Computed values

BaIrF₆ (No. 148)
functional: r2SCAN shifted to the HSE06 gap
refractive index at 589 nm (across c): 1.74
refractive index at 589 nm (along c): 1.77

NaMgF3 (Pm-3m)
functional: HSE06 hybrid DFT
calculated band gap: 8.35 eV

Ga₈Al (No. 139)
functional: r2SCAN meta-GGA
plasma frequency: 11.52 eV
rms Fermi velocity: 15.4 ×10⁵ m/s
resistivity times mean free path: 5.96 ×10⁻¹⁶ Ω m²
lowest plasma frequency: 11.08 eV
highest plasma frequency: 12.35 eV
resistivity times mean free path along best axis: 5.25 ×10⁻¹⁶ Ω m²

Sc₃Ni₂Zn₃ (No. 189)
functional: r2SCAN meta-GGA
colour CIELAB (L*): 79
colour CIELAB (a*): 2
colour CIELAB (b*): 2
colour CIELAB (C*): 3

AcWO₄Br (No. 12)
functional: r2SCAN meta-GGA
mean Bader charge (Ac): 2.38 e
mean Bader charge (W): 2.98 e
mean Bader charge (O): -1.15 e
mean Bader charge (Br): -0.75 e

Sr₂Mg(OH)₆ (No. 14)
functional: r2SCAN meta-GGA
calculated least direct gap: 5.31 eV

CoRuIr (No. 44)
functional: r2SCAN meta-GGA
site moments (Co): 1.65 μB
site moments (Ru): -0.15 μB

Ca₂Y₃Si₃O₁₃ (No. 176)
functional: r2SCAN meta-GGA
magnetisation: 0.045 T